Calculated properties

amorphous oxide with a metal composition of In:Ga:Zn = 2:3:1, In atom (neighbours O at 2.10, 2.12, 2.13, 2.25 and 2.27 Å; nearest metal Ga at 3.09 Å; 4.74 Å from the defect) at an O vacancy (charge +1; the missing O was bonded to 1 In, 1 Ga and 1 Zn; nearest metals In at 1.9 Å, Zn at 2.3 Å, Ga at 2.6 Å, In at 3.0 Å and In at 3.2 Å)
functional: DFT (r2SCAN)
remark: a learned potential made the glass; this form is never the stable one in HSE06
s contribution to the local spin moment in the PAW sphere: 0.003 electrons
l = 1 projected spin population in the atom's PAW augmentation sphere: 0.001 electrons
d contribution to the atomic spin moment inside the PAW sphere: 0.000 electrons

low-density a-InGaZnO₄ (ρ = 5.24 g/cm³), Ga atom (neighbours O at 1.84, 1.84 and 1.88 Å; nearest metal Zn at 3.04 Å; 1.84 Å from the defect) with the most spin in its sphere at an O vacancy holding one H (charge 0; as H on metal; the missing O was bonded to 1 Ga and 2 Zn; nearest metals Ga at 1.8 Å, Zn at 1.9 Å, Zn at 2.1 Å, Zn at 2.8 Å and Zn at 3.8 Å)
functional: HSE06 on r2SCAN geometries
remark: a learned potential made the glass; it may ionize in a larger cell; this form is never the stable one in HSE06
s contribution to the local spin moment in the PAW sphere: 0.073 electrons
l = 1 projected spin population in the atom's PAW augmentation sphere: 0.073 electrons
d contribution to the atomic spin moment inside the PAW sphere: 0.009 electrons

amorphous In-Ga-O with In:Ga = 3:1, In atom (neighbours O at 2.11, 2.13, 2.24, 2.43, 2.63 and 2.63 Å; nearest metal Ga at 2.96 Å; 1.92 Å from the defect) with the most spin in its sphere at an O vacancy (charge +1; the missing O was bonded to 3 In and 1 Ga; nearest metals Ga at 1.7 Å, In at 1.9 Å, In at 2.4 Å, In at 3.2 Å and Ga at 3.4 Å)
functional: HSE06 on r2SCAN geometries
remark: a learned potential made the glass; it may ionize in a larger cell; this form is never the stable one in HSE06
s contribution to the local spin moment in the PAW sphere: 0.109 electrons
l = 1 projected spin population in the atom's PAW augmentation sphere: 0.059 electrons
d contribution to the atomic spin moment inside the PAW sphere: 0.006 electrons

Ga₂O₃ (amorphous), Ga atom (neighbours O at 1.80, 1.81, 1.85 and 1.85 Å; nearest metal Ga at 3.02 Å; 4.53 Å from the defect) at an O vacancy (charge +1; the missing O was bonded to 3 Ga; nearest metals Ga at 1.7 Å, Ga at 1.9 Å, Ga at 2.4 Å, Ga at 3.3 Å and Ga at 3.6 Å)
functional: DFT (r2SCAN)
remark: a learned potential made the glass; this form is never the stable one in HSE06
s contribution to the local spin moment in the PAW sphere: 0.004 electrons
l = 1 projected spin population in the atom's PAW augmentation sphere: 0.004 electrons
d contribution to the atomic spin moment inside the PAW sphere: 0.001 electrons

amorphous In-Ga-O with In:Ga = 1:5, Ga atom (neighbours O at 1.85, 1.88 and 1.90 Å; nearest metal Ga at 3.18 Å; 2.13 Å from the defect) with the most spin in its sphere at interstitial H (charge 0; as a hydroxyl; nearest metals Ga at 2.1 Å, Ga at 2.4 Å, In at 2.7 Å, Ga at 2.7 Å and Ga at 3.3 Å)
functional: HSE06 on r2SCAN geometries
remark: a learned potential made the glass; this form is never the stable one in HSE06
s contribution to the local spin moment in the PAW sphere: 0.153 electrons
l = 1 projected spin population in the atom's PAW augmentation sphere: 0.122 electrons
d contribution to the atomic spin moment inside the PAW sphere: 0.013 electrons

amorphous In-Ga-Zn oxide (In:Ga:Zn = 1:2:1), H atom (neighbours Ga at 1.58 Å (which has 3 O); nearest O at 2.69 and 2.72 Å) at an O vacancy holding one H (charge 0; as H on metal; the missing O was bonded to 3 In and 1 Ga; nearest metals Ga at 2.2 Å, In at 2.4 Å, In at 2.5 Å, In at 2.6 Å and Zn at 3.1 Å)
functional: DFT (r2SCAN)
remark: a learned potential made the glass; it may ionize in a larger cell; this form is never the stable one in HSE06
s contribution to the local spin moment in the PAW sphere: 0.005 electrons

amorphous In-Ga-Zn oxide (In:Ga:Zn = 1:3:2), Zn atom (neighbours O at 1.89, 1.90, 2.12 and 2.19 Å; nearest metal Ga at 2.87 Å; 3.87 Å from the defect) at an O vacancy (charge +1; the missing O was bonded to 2 Ga and 1 Zn; nearest metals Ga at 1.9 Å, Ga at 1.9 Å, Zn at 2.8 Å, Ga at 3.2 Å and Ga at 3.3 Å)
functional: DFT (r2SCAN)
remark: a learned potential made the glass; this form is never the stable one in HSE06
s contribution to the local spin moment in the PAW sphere: -0.001 electrons
l = 1 projected spin population in the atom's PAW augmentation sphere: -0.001 electrons
d contribution to the atomic spin moment inside the PAW sphere: 0.001 electrons

amorphous Ga-Zn oxide (Ga:Zn = 1:5), H atom (neighbours Zn at 1.71 Å (which has 4 O), Zn at 1.75 Å (3 O); nearest O at 2.42 and 2.52 Å) at interstitial H (charge 0; as H on metal; nearest metals Zn at 1.7 Å, Zn at 1.7 Å, Zn at 2.4 Å, Ga at 3.0 Å and Ga at 3.3 Å)
functional: LAK on r2SCAN geometries
remark: a learned potential made the glass; this form is never the stable one in HSE06
s contribution to the local spin moment in the PAW sphere: 0.143 electrons

amorphous oxide with a metal composition of In:Ga:Zn = 2:1:3, In atom (neighbours O at 2.10, 2.13, 2.19, 2.20, 2.27 and 2.37 Å; nearest metal In at 3.06 Å; 5.25 Å from the defect) at an O vacancy (charge +1; the missing O was bonded to 2 In and 1 Zn; nearest metals In at 2.1 Å, In at 2.3 Å, Zn at 2.3 Å, In at 3.0 Å and In at 3.2 Å)
functional: HSE06 on r2SCAN geometries
remark: a learned potential made the glass; this form is never the stable one in HSE06
s contribution to the local spin moment in the PAW sphere: 0.003 electrons
l = 1 projected spin population in the atom's PAW augmentation sphere: 0.002 electrons
d contribution to the atomic spin moment inside the PAW sphere: 0.001 electrons

amorphous Ga-Zn-O with Ga:Zn = 2:1, O atom (neighbours Ga at 1.96 Å (which has 4 O), Ga at 2.00 Å (3 O), Ga at 2.11 Å (4 O), Ga at 2.14 Å (5 O); 3.16 Å from the defect) at an O vacancy holding one H (charge 0; as H on metal; the missing O was bonded to 2 Ga and 2 Zn; nearest metals Zn at 1.7 Å, Ga at 2.1 Å, Zn at 2.4 Å, Ga at 2.5 Å and Ga at 3.5 Å)
functional: LAK on r2SCAN geometries
remark: a learned potential made the glass; this form is never the stable one in HSE06
s contribution to the local spin moment in the PAW sphere: 0.016 electrons
l = 1 projected spin population in the atom's PAW augmentation sphere: 0.084 electrons

amorphous oxide with a metal composition of In:Ga:Zn = 3:2:1, In atom (neighbours O at 2.04, 2.07, 2.07 and 2.08 Å; nearest metal Ga at 3.34 Å; 4.24 Å from the defect) at an O vacancy holding one H (charge 0; as H on metal; the missing O was bonded to 3 In; nearest metals In at 2.0 Å, In at 2.3 Å, In at 2.5 Å, In at 3.0 Å and In at 3.5 Å)
functional: HSE06 on r2SCAN geometries
remark: a learned potential made the glass; it may ionize in a larger cell; this form is never the stable one in HSE06
s contribution to the local spin moment in the PAW sphere: 0.002 electrons
l = 1 projected spin population in the atom's PAW augmentation sphere: 0.000 electrons
d contribution to the atomic spin moment inside the PAW sphere: 0.000 electrons

amorphous oxide with a metal composition of In:Ga:Zn = 3:1:1, Ga atom (neighbours O at 1.83, 1.83 and 1.92 Å; nearest metal In at 3.05 Å; 1.63 Å from the defect) with the most spin in its sphere at an O vacancy (charge +1; the missing O was bonded to 2 In, 1 Ga and 1 Zn; nearest metals Ga at 1.6 Å, In at 2.2 Å, In at 2.3 Å, Zn at 2.6 Å and Ga at 3.2 Å)
functional: HSE06 on r2SCAN geometries
remark: a learned potential made the glass; the structure isn't a minimum in HSE06; it may ionize in a larger cell; this form is never the stable one in HSE06
s contribution to the local spin moment in the PAW sphere: 0.115 electrons
l = 1 projected spin population in the atom's PAW augmentation sphere: 0.101 electrons
d contribution to the atomic spin moment inside the PAW sphere: 0.005 electrons

amorphous Ga-Zn-O with Ga:Zn = 1:1, O atom (neighbours Ga at 1.87 Å (which has 4 O), Ga at 1.89 Å (3 O), Ga at 1.93 Å (4 O); 2.81 Å from the defect) at an O vacancy (charge +1; the missing O was bonded to 2 Ga and 1 Zn; nearest metals Ga at 1.8 Å, Zn at 2.1 Å, Ga at 2.6 Å, Zn at 3.2 Å and Ga at 3.5 Å)
functional: LAK on r2SCAN geometries
remark: a learned potential made the glass; this form is never the stable one in HSE06
s contribution to the local spin moment in the PAW sphere: 0.007 electrons
l = 1 projected spin population in the atom's PAW augmentation sphere: 0.045 electrons

amorphous In-Zn-O with In:Zn = 1:5, O atom (neighbours Zn at 1.93 Å (which has 4 O), Zn at 2.01 Å (4 O), Zn at 2.10 Å (4 O), In at 2.19 Å (4 O); 3.07 Å from the defect) at an O vacancy (charge +1; the missing O was bonded to 3 In; nearest metals In at 1.9 Å, In at 2.2 Å, In at 2.9 Å, Zn at 3.1 Å and Zn at 3.2 Å)
functional: DFT (r2SCAN)
remark: a learned potential made the glass; it may ionize in a larger cell; this form is never the stable one in HSE06
s contribution to the local spin moment in the PAW sphere: 0.010 electrons
l = 1 projected spin population in the atom's PAW augmentation sphere: 0.081 electrons

amorphous In-Zn-O with In:Zn = 1:3, O atom (neighbours Zn at 2.10 Å (which has 5 O), In at 2.14 Å (5 O), In at 2.17 Å (5 O), In at 2.19 Å (5 O); 3.12 Å from the defect) at an O vacancy (charge +1; the missing O was bonded to 2 In and 2 Zn; nearest metals In at 2.0 Å, Zn at 2.4 Å, In at 2.5 Å, Zn at 2.7 Å and Zn at 2.8 Å)
functional: LAK on r2SCAN geometries
remark: a learned potential made the glass; it may ionize in a larger cell; this form is never the stable one in HSE06
s contribution to the local spin moment in the PAW sphere: 0.004 electrons
l = 1 projected spin population in the atom's PAW augmentation sphere: 0.046 electrons

amorphous oxide with a metal composition of In:Ga:Zn = 1:3:6, Zn atom (neighbours O at 1.92, 1.93, 2.13 and 2.18 Å; nearest metal Zn at 2.86 Å; 2.14 Å from the defect) at an O vacancy (charge +1; the missing O was bonded to 1 Ga and 3 Zn; nearest metals Ga at 1.8 Å, Zn at 1.9 Å, Zn at 2.1 Å, Zn at 2.6 Å and Ga at 3.1 Å)
functional: LAK on r2SCAN geometries
remark: a learned potential made the glass; this form is never the stable one in HSE06
s contribution to the local spin moment in the PAW sphere: 0.006 electrons
l = 1 projected spin population in the atom's PAW augmentation sphere: 0.004 electrons
d contribution to the atomic spin moment inside the PAW sphere: 0.005 electrons

amorphous Ga-Zn-O with Ga:Zn = 5:1, Ga atom (neighbours O at 1.88, 1.89, 1.92, 2.02 and 2.30 Å; H at 1.90 Å; nearest metal Zn at 2.84 Å; 1.9 Å from the defect) at an O vacancy holding one H (charge 0; as H on metal; the missing O was bonded to 3 Ga; nearest metals Ga at 1.8 Å, Ga at 2.0 Å, Ga at 2.1 Å, Ga at 3.2 Å and Ga at 3.4 Å)
functional: HSE06 on r2SCAN geometries
remark: a learned potential made the glass; it may ionize in a larger cell; this form is never the stable one in HSE06
s contribution to the local spin moment in the PAW sphere: 0.006 electrons
l = 1 projected spin population in the atom's PAW augmentation sphere: 0.007 electrons
d contribution to the atomic spin moment inside the PAW sphere: 0.002 electrons

amorphous oxide with a metal composition of In:Ga:Zn = 5:1:6, Ga atom (neighbours O at 1.78, 1.84, 1.84 and 1.90 Å; nearest metal Zn at 2.82 Å; 3.33 Å from the defect) at interstitial H (charge 0; as H on metal; nearest metals Zn at 1.7 Å, Zn at 1.7 Å, In at 3.0 Å, Ga at 3.3 Å and Zn at 3.7 Å)
functional: DFT (r2SCAN)
remark: a learned potential made the glass; the structure isn't a minimum in HSE06; this form is never the stable one in HSE06
s contribution to the local spin moment in the PAW sphere: -0.001 electrons
l = 1 projected spin population in the atom's PAW augmentation sphere: -0.002 electrons
d contribution to the atomic spin moment inside the PAW sphere: 0.002 electrons

amorphous In-Zn-O with In:Zn = 1:2, In atom (neighbours O at 2.13, 2.13, 2.14, 2.27 and 2.29 Å; nearest metal In at 2.98 Å; 2.21 Å from the defect) at an O vacancy (charge +1; the missing O was bonded to 2 In and 2 Zn; nearest metals In at 2.0 Å, Zn at 2.1 Å, In at 2.2 Å, Zn at 2.9 Å and Zn at 3.5 Å)
functional: HSE06 on r2SCAN geometries
remark: a learned potential made the glass; it may ionize in a larger cell; this form is never the stable one in HSE06
s contribution to the local spin moment in the PAW sphere: 0.037 electrons
l = 1 projected spin population in the atom's PAW augmentation sphere: 0.023 electrons
d contribution to the atomic spin moment inside the PAW sphere: 0.007 electrons